Calculations on Fm-3m LiF(100) on P42/mnm GeO2(110), fit 3 with r2SCAN+rVV10 with HSE06 band edges yield a VBO (LiF − GeO$_{2}$) of 0.0563 eV and a CBO (LiF − GeO$_{2}$) of 8.16 eV.
Calculations on a GaAs(110)/cubic SrZrO$_{3}$(110) junction with r2SCAN+rVV10 yield an ideal work of separation (W$_{sep}$) of 1.41 J/m2, a shortest interfacial contact distance of 1.93 Å and an interfacial dipole energy of 1.49 eV.
With DFT (r2SCAN), we obtain for a Gd contact to GaP(100) a γ$_{int}$ of -2.84 J/m2.
With r2SCAN+rVV10 with HSE06 band edges, we obtain for an Ag(100) contact to PbBrF(001) (remark: this method failed a lab check: a barrier's change between two metals on one substrate) an n-type barrier height of -0.0601 eV and a p-type barrier height of 3.32 eV.